crystal & symmetry & case & theory & remark & result \\
\hline
BaHN & I4mm & - & TPSS & - & theoretical band gap E_g 1.74 eV \\
V2Ti2CN & Pm & - & r2SCAN+D3(BJ) & - & theoretical band gap E_g 0.00 eV \\
BaCaPd & P21/m & - & HISS & - & theoretical band gap E_g 0.00 eV \\
BiInO3 & R3c & - & evGW@r2SCAN & - & theoretical band gap E_g 4.54 eV \\
BiSc2AlN4 & Pmmm & - & HSE06 & - & arithmetic mean of the Voigt and Reuss shear moduli 113.0 GPa; E_Hill 283.8 GPa; ν_H 0.256; aggregate compressional wave velocity V_P 7.206 km/s; v_t (polycrystal) 4.128 km/s; θ_D^el 597.1 K \\
Sn3GeSi & R3m & - & HISS & doubtful: the gap is so narrow that the bands may be inverted & electron effective mass 0.04 mₑ \\
SrInZn2Ga & Imm2 & - & r2SCAN & - & D_calc 6.122 g/cc; average nearest-neighbor distance 2.746 Å; cell parameter a 4.393 Å; lattice constant b 4.393 Å; c-axis length 11.33 Å; In-site bond length averaged over the 4 nearest neighbours 2.708 Å \\
Mg5ZrPd3Zn3 & Imm2 & - & PET-OMat-S (machine-learned potential) & - & average volume per atom 17.3 Å^3/atom \\
K2TiTeO6 & Fm-3m & on the lattice of K2HfTeO6 & PBEsol & - & signed birefringence (n_ε − n_ω) 0.000 \\
HfCuGa & P-6m2 & - & r2SCAN & - & average DOS within approximately ±0.2 eV of the Fermi level 0.237 states/eV per atom; isotropically averaged Drude plasma energy 2.855 eV; intraband plasma frequency ω_p (E ∥ ab) 3.184 eV; bare c-axis plasma frequency ω_p,c 2.044 eV; orientationally averaged ρλ figure of merit 32.64 10⁻¹⁶ Ω m²; in-plane ρλ product 27.05 10⁻¹⁶ Ω m² \\
ordered Mg0.25Cd0.75Te & Amm2 & - & HSE06 & - & theoretical E_g^dir 1.876 eV \\
ordered Ni3Sb0.5As0.5 & Cmmm & - & PET-OMat-S (machine-learned potential) & - & bulk modulus B_0 167 GPa \\
MnGa2Al6 & P-62m & - & PBEsol & - & bulk modulus B_0 92 GPa \\
Nb2Co & I4/mcm & - & HSE03 & - & average volume per atom 15.2 Å^3/atom \\
BaNi2P2 & I4/mmm & +3.6% biaxial strain in the (001) plane & vdW-DF & - & lowest zone-center optical phonon frequency (negative if imaginary) 90.69 cm-1 \\
SrCaMgN6C6O6 & R3 & - & HISS & - & average volume per atom 10.3 Å^3/atom \\
TaW2Mo & C2/m & - & MS0 & - & ΔH_f -0.09 eV atom⁻¹ \\
AgAuSn & R-3m & - & PBEsol & without LO-TO splitting & highest optical phonon frequency at Γ 180 cm-1 \\
FeO2 & P42nm & +1.6% uniaxial strain along [100] & r2SCAN & - & maximum phonon frequency at Γ (simulation cell) 770.8 cm-1; maximum atom-resolved spin moment 1.725 μ_B; E(ε) − E(0) 1.136 meV/atom; longitudinal stress in uniaxial tension (+) or compression (−) 2.637 GPa \\
LaYCN2O2 & P3m1 & at 10 GPa & HISS+SOC & without LO-TO splitting & highest optical phonon frequency at Γ 2259 cm-1 \\
ordered K0.5Rb0.5TlO & Cm & -0.8% biaxial strain in the (010) plane & HSE06 & - & theoretical band gap E_g 1.92 eV \\
InBiS2 & C2/m & - & HSE06 & - & ΔH_f -0.46 eV atom⁻¹ \\
VPd & P4/mmm & - & vdW-DF3-opt1 & without LO-TO splitting & highest optical phonon frequency at Γ 239 cm-1 \\
CaC2-type BaO2 & - & -1% uniaxial strain along [100] & HSE06 & - & theoretical band gap E_g 3.90 eV \\
ordered Sc0.875Ga0.125N & P4/mmm & - & PET-OMAD-S (machine-learned potential) & - & bulk modulus B_0 192 GPa \\
CaWO4 & P2/c & -0.8% biaxial strain in the (100) plane & DD-RSH-CAM & - & theoretical band gap E_g 6.48 eV \\
Mg4ZnCdO6 & C2/m & - & PBEsol & - & ε(0) 16.6 \\
Sn7C & Pmm2 & - & SCAN & - & average DOS within approximately ±0.2 eV of the Fermi level 0.196 states/eV per atom \\
Sc3GaO & P63/mmc & - & PBEsol & - & average volume per atom 16.1 Å^3/atom \\
VPt5 & Cmmm & on the lattice of TiPt5 & HSEsol & - & average DOS within approximately ±0.2 eV of the Fermi level 0.583 states/eV per atom; spin polarization near the Fermi level 23.94 %; maximum atom-resolved spin moment 1.838 μ_B \\
BaCdO2 & R-3m & - & PBEsol & - & ΔH_f -1.77 eV atom⁻¹ \\
ordered Hg0.5Zn0.5S & I-42d & - & PBEsol & - & average volume per atom 22.0 Å^3/atom \\